Simulation summary

At the r2SCAN meta-GGA level, Y2NiSn4 in Amm2 shows a colour CIELAB (L*) of 78, a colour CIELAB (a*) of 1, a colour CIELAB (b*) of 3 and a colour CIELAB (C*) of 3.

According to r2SCAN meta-GGA, Rb5Au2Te in I4/mcm has a colour CIELAB (L*) of 50, a colour CIELAB (a*) of -11, a colour CIELAB (b*) of -16 and a colour CIELAB (C*) of 20.

At the r2SCAN meta-GGA level, TmAgGe in P-62m shows a colour CIELAB (L*) of 74, a colour CIELAB (a*) of 0.00, a colour CIELAB (b*) of 0.00 and a colour CIELAB (C*) of 0.00.

At the r2SCAN meta-GGA level, VW6Mo in P4/mmm shows a colour CIELAB (L*) of 79, a colour CIELAB (a*) of 1, a colour CIELAB (b*) of 2 and a colour CIELAB (C*) of 3.

At the r2SCAN meta-GGA level, AgZn6Ga2 in Immm shows a colour CIELAB (L*) of 88, a colour CIELAB (a*) of -2, a colour CIELAB (b*) of -1 and a colour CIELAB (C*) of 2.

According to r2SCAN meta-GGA, La2AuIn2 in C2/m has a colour CIELAB (L*) of 78, a colour CIELAB (a*) of -2, a colour CIELAB (b*) of 6 and a colour CIELAB (C*) of 7.

According to r2SCAN meta-GGA, Cr2FeNi in Pmmm has a colour CIELAB (L*) of 83, a colour CIELAB (a*) of -2, a colour CIELAB (b*) of 3 and a colour CIELAB (C*) of 4.

According to r2SCAN meta-GGA, YPdGe2 in Immm has a colour CIELAB (L*) of 77, a colour CIELAB (a*) of 2, a colour CIELAB (b*) of 2 and a colour CIELAB (C*) of 3.

According to r2SCAN meta-GGA, Sc3AsP2 in P-3m1 has a colour CIELAB (L*) of 71, a colour CIELAB (a*) of -2, a colour CIELAB (b*) of 2 and a colour CIELAB (C*) of 3.

At the r2SCAN meta-GGA level, LaGaAl in P-6m2 shows a colour CIELAB (L*) of 73, a colour CIELAB (a*) of 1, a colour CIELAB (b*) of -3 and a colour CIELAB (C*) of 4.

According to r2SCAN meta-GGA, ThCuSi in P-6m2 has a colour CIELAB (L*) of 76, a colour CIELAB (a*) of 1, a colour CIELAB (b*) of -1 and a colour CIELAB (C*) of 1.

At the r2SCAN meta-GGA level, NiRuIr in Ama2 shows a colour CIELAB (L*) of 87, a colour CIELAB (a*) of 2, a colour CIELAB (b*) of 1 and a colour CIELAB (C*) of 2.

According to r2SCAN meta-GGA, PtAu in Cmmm has a colour CIELAB (L*) of 85, a colour CIELAB (a*) of 0.00, a colour CIELAB (b*) of 7 and a colour CIELAB (C*) of 7.

At the r2SCAN meta-GGA level, V5Mo3 in Cmmm shows a colour CIELAB (L*) of 81, a colour CIELAB (a*) of -1, a colour CIELAB (b*) of 5 and a colour CIELAB (C*) of 5.

According to r2SCAN meta-GGA, Mg2IrZn2 in C2/c has a colour CIELAB (L*) of 77, a colour CIELAB (a*) of 1, a colour CIELAB (b*) of 2 and a colour CIELAB (C*) of 2.

At the r2SCAN meta-GGA level, BaSr2Mg2In2 in R-3m shows a colour CIELAB (L*) of 77, a colour CIELAB (a*) of 1, a colour CIELAB (b*) of 4 and a colour CIELAB (C*) of 4.